When vapor-phase SiF2 insertion into a bond of Si(CH3)4 producing CH3Si(CH3)2SiF2CH3 is calculated with ωB97X-D3(BJ), the molar reaction entropy ΔrS at T = 298 K and p = 1 bar is -140.0 J/(mol K) and the zero-point energy difference (products minus reactants) is 6.9 kJ mol⁻¹.